First-principles data

Formula & Space group & Case & Theory & Remark & Result \\
\hline
monoclinic RuAsS & P2_1, #4 & - & DFT-PBEsol & - & volume 15.9 Å³/atom \\
orthorhombic Ag5Cu & Amm2, #38 & Pt_Cu, substituted fraction x = 1/6 & DFT-r2SCAN & - & density of states within about 0.4 eV of the Fermi level 0.270 states/eV per atom \\
tetragonal LaPdIn4Ga2 & P4/mmm, #123 & - & DFT-HSE06 & - & density of states within about 0.4 eV of the Fermi level 0.245 states/eV per atom \\
D022 NbPd3 & - & Re_Nb, substituted fraction x = 1/9 & r2SCAN+SOC & doubtful: it includes the strain energy of another functional's geometry & substitution energy 2.49 eV \\
orthorhombic Ti6WIr5 & Cmmm, #65 & neutral V_Ir (site 3 of 3), calculated in a cell of 36 atoms & DFT-r2SCAN & - & largest shift of a host atom 0.081 Å \\
tetragonal ScPt2In(110) surface & P4/mmm, #123 & 12.1 Å slab & DFT-HSE06 & doubtful & density of states within about 0.2 eV of the Fermi level 0.340 states/eV per atom \\
Ir2Ni & Pnma & (001) surface, 3.9 Å film & DFT-r2SCAN & - & density of states within about 0.2 eV of the Fermi level 0.855 states/eV per atom; spin polarisation near the Fermi level 2.01 %; largest spin moment on one atom 0.992 μB \\
orthorhombic Al3N2As & Cmc2_1, #36 & - & DFT-PBEsol & - & static dielectric constant 14.6 \\
Pt2B & Fddd & - & PET-MAD-S 1.6 (machine-learned potential) & without LO-TO splitting & highest zone-center phonon frequency 527 cm-1 \\
Y4MnRe5Ni2Si8 & I-42m & - & vdW-DF2 & - & calculated band gap 0.00 eV \\
rhombohedral Pt2NiCu5 & R3m, #160 & - & DFT-r2SCAN & - & net magnetic moment 0.12 μB/atom \\
hexagonal W6CoNi3Al6 & P-6, #174 & - & EAM (force field) & doubtful: the cell and its end members may not have kept one structure & energy of mixing from W3Co2Al3 and W3Ni2Al3 in the P-62m structure -0.035 meV/atom \\